When orthorhombic InNZr2 [Cmcm] is calculated with PET-OMAD-S (machine-learned potential), the arithmetic mean of the Voigt and Reuss shear moduli is 69.23 GPa, the polycrystalline Young's modulus (Hill) is 176.0 GPa, the isotropic Poisson ratio (VRH) is 0.271, the polycrystalline longitudinal sound velocity is 5.350 km/s, the isotropic aggregate V_S is 2.997 km/s and the Debye temperature from elastic wave velocities is 388.0 K.
We ran MS1 on AlB2-type zirconium diboride and found that its DOS near E_F (about ±0.4 eV) is 0.101 states/eV per atom.
When rhombohedral MoNiRuSi3 [R3m] is calculated with r2SCAN meta-GGA, the volume is 14.6 Å3/atom.
When the (001) surface of tetragonal Ag4Au4Pt [I4/mmm] (4.1 Å film) is calculated with HSEsol (remark: doubtful), the E_vac − E_F is 4.94 eV.
When trigonal Cd2MgS6Zn3 [P31m] is calculated with evGW0@PBEsol, the computed band-gap energy is 3.15 eV.
We ran r2SCAN meta-GGA on tetragonal cadmium tin arsenide [P-4m2] and found that its volume is 28.4 Å3/atom.
We ran HSE06 hybrid DFT on the (010) surface of orthorhombic Al5Sc6Zn [Cmmm] (7.1 Å film) and found that its E_vac − E_F is 4.12 eV.
We ran HSE06 hybrid DFT on Ge at the As position in tilasite (AsCaFMgO4) (1 in 4) and found that its unit-cell parameter a is 6.763 Å, its b is 9.029 Å, its lattice constant c is 7.152 Å, its avg. dopant–NN distance (4 neighbors) is 1.749 Å and its relative change in volume per atom is 0.956 %.
When the (010) surface of orthorhombic AlB2CoMn [Amm2] (8.7 Å film) is calculated with HSEsol, the computed band-gap energy is 0.00 eV.
We ran r2SCAN meta-GGA on the (100) surface of tetragonal AlCu2InSe4 [I-42m] (11.3 Å film) and found that its VBM depth below vacuum is 4.81 eV.
When a neutral In interstitial in triclinic Ga3In5SSe7 [P1] (32-atom cell) is calculated with r2SCAN+D3(BJ), the maximum host-atom displacement is 0.330 Å.
When the (010) surface of monoclinic F2H3K5 [C2/m] (5.8 Å film) is calculated with MS1 (remark: doubtful: it includes the strain energy of another functional's geometry), the surface energy σ is 0.37 J/m².
When tetragonal AuFe2Pd3 [P4/mmm] is calculated with DFT (PBEsol), the isotropic aggregate V_S is 2.347 km/s and the Debye temperature from elastic wave velocities is 325.1 K.
We ran HSE06 hybrid DFT on the (100) surface of tetragonal PPdSr [I41md] (6.3 Å film) and found that its E_vac − E_F is 3.58 eV.
When the (001) surface of orthorhombic Ge2LaLi [Pnma] (10.8 Å film) is calculated with r2SCAN+SOC, the E_vac − E_F is 3.38 eV.
We ran HSE06 hybrid DFT on Co at the Rh position in tetragonal In2Rh [P4/mmm] (1 in 8) and found that its DOS near E_F (about ±0.4 eV) is 0.390 states/eV per atom.
We ran SG4 on the (10-11) surface of hexagonal tin(II) bromide [P63/m] (8.1 Å film) (remark: doubtful: it includes the strain energy of another functional's geometry) and found that its surface energy σ is 0.07 J/m².
When tetragonal Y3Zn [P4/mmm] is calculated with r2SCAN meta-GGA, the DOS near E_F (about ±0.4 eV) is 1.205 states/eV per atom.
When the (10-10) surface of hexagonal NiZn3Zr2 [P63/mmc] (8.8 Å film) is calculated with DFT (PBEsol), the E_vac − E_F is 3.76 eV.
We ran r2SCAN meta-GGA on the (111) surface of cubic Fe3Sn [Pm-3m] (8.6 Å film) and found that its DOS near E_F (about ±0.2 eV) is 0.802 states/eV per atom, its spin polarization near the Fermi level is -45.77 % and its maximum atom-resolved spin moment is 2.869 μ_B.
We ran DFT-LDA on orthorhombic Mo5NbW6 [Immm] and found that its DOS near E_F (about ±0.4 eV) is 0.507 states/eV per atom.
We ran r2SCAN meta-GGA on a neutral Fe-on-Ni antisite (site 3 of 3) in FeNi7 [P4/mmm] (32-atom cell) and found that its DOS near E_F (about ±0.4 eV) is 0.860 states/eV per atom, its spin polarization near the Fermi level is -67.29 %, its net spin magnetic moment per cell is 34.29 μ_B and its maximum atom-resolved spin moment is 3.167 μ_B.
When the (100) surface of LaTiGe [P4/nmm] (6.2 Å film) is calculated with DFT (PBEsol), the E_vac − E_F is 3.34 eV.
When Ga at the Sb position (next to 4 Ca and 8 Sb) in orthorhombic calcium diantimonide [Fddd] (1 in 16) is calculated with DFT (PBEsol) (remark: doubtful), the DOS near E_F (about ±0.4 eV) is 0.341 states/eV per atom.
We ran vdW-DF2 on Ta substituting for Zr (15-fold site) in Zr5Ge3 [P63/mcm] (5% Ta) and found that its DOS near E_F (about ±0.4 eV) is 0.602 states/eV per atom.
When tetragonal Co2FeW [P4/mmm] is calculated with MS-B86bl, the DOS near E_F (about ±0.4 eV) is 0.673 states/eV per atom.
We ran r2SCAN meta-GGA on Te at the Sb position (next to 4 Al) in orthorhombic Al3As3In2Sb2 [Imm2] (1 in 10) and found that its unit-cell parameter a is 4.257 Å, its b is 4.289 Å, its lattice constant c is 30.25 Å, its avg. dopant–NN distance (4 neighbors) is 2.740 Å and its relative change in volume per atom is 0.495 %.
When the (110) surface of Zr2FePd [P4/mmm] (6.8 Å film) is calculated with DFT (PBEsol), the E_vac − E_F is 3.97 eV.
When In substituting for Si in Fe6CSi2 [P-62m] (1 in 6) is calculated with DFT-LDA, the DOS near E_F (about ±0.4 eV) is 0.709 states/eV per atom, the spin polarization near the Fermi level is -61.18 %, the net spin magnetic moment per cell is 36.85 μ_B and the maximum atom-resolved spin moment is 2.352 μ_B.
We ran HSE06+D3(BJ) on a sheet of Ac2SiBr2 [P-3m1] (3 layers) and found that its computed band-gap energy is 0.90 eV.
We ran r2SCAN+rVV10 on the (11-20) surface of rhombohedral dizirconium carbide [R-3m] (8.3 Å film) and found that its DOS near E_F (about ±0.2 eV) is 0.770 states/eV per atom.
When the (100) surface of marcasite-type osmium ditelluride (15.8 Å film) is calculated with r2SCAN meta-GGA, the surface energy σ is 1.67 J/m².